Within DD-PBE0 on HSE06 geometries, a nickel-on-titanium substitution (NiTi) in rutile TiO2 (charge +1, spin 1/2, about C1 symmetry, nucleus: Ni with 6 O at 1.85 to 1.89 Å, part of the defect, 1.85 Å from the atom with the most spin) (remark: not checked against measurements; this charge is never the stable one; the ground state is unsure) is found to have a NQCC of ⁶¹Ni of -6.38 MHz.